Calculated properties

* WPt5 in #155, neutral platinum vacancy (next to 10 Pt and 2 W), 24-atom cell, W-rich: PET-OMat-S (machine-learned potential) defect formation energy 0.9 eV